With HSE06+D3(BJ), we obtain for the O interstitial near the amorphous HfO₂/monolayer WS₂ interface (0.1 Å into the monolayer WS2 from interface 1, bonded to 1 S at charge 0, bonded to 1 H + 1 Hf at charge -2) (remark: one site in one model; the defect moves or rebonds away from this site; this method missed its lab check) a (0/-2) charge transition level above the VBM of monolayer WS₂ of 1.12 eV, a (0/-2) defect level below E_C of 1L WS₂ of 0.95 eV, an E_t − E_v (0/-2), a-HfO₂ of 2.38 eV and a (0/-2) charge transition level below the CBM of amorphous HfO₂ of 3.18 eV.